DFT results

formula	case	theory	remark	NQCC C_Q for ¹⁷O [MHz]
amorphous InGaZnO4 (a-InGaZnO4)	O atom (bonded to 1 In and 2 Ga; 1.80 Å from the defect) at interstitial H (charge +1; as a hydroxyl; nearest metals In at 2.3 Å, Ga at 2.4 Å, In at 2.5 Å, Ga at 2.6 Å and Ga at 2.9 Å)	LAK on r2SCAN geometries	such values missed their lab check; a learned potential made the glass	4.35